DFT results

Formula & Symmetry & Case & Method & Remark & Result \\
\hline
hexagonal gallium(II) sulfide & - & neutral antisite S on the Ga sublattice (S_Ga), 32-atom simulation cell, S-rich chemical potentials & PBE+D3(BJ) & - & formation enthalpy 1.1 eV \\
Br1 I1 Rb2(110) surface & No. 123 & slab thickness = 17.7 Å & DFT-PBEsol & - & valence band maximum below the vacuum level 5.7 eV \\
Ga6 Se1 Te5 & - & sheet & PBE+D3(BJ) & doubtful: it includes the strain energy of another functional's geometry & enthalpy of formation -0.3 eV atom⁻¹ \\
Pb3SiGe2Sn2 & Fmm2 & - & DFT-PBEsol & - & ρ 6.799 g cm⁻³; average nearest-neighbor distance 2.676 Å; a-axis lattice constant 8.913 Å; cell parameter along the b axis 8.961 Å; c 12.63 Å; mean interatomic distance between silicon and its 4 nearest neighbouring atoms 2.639 Å \\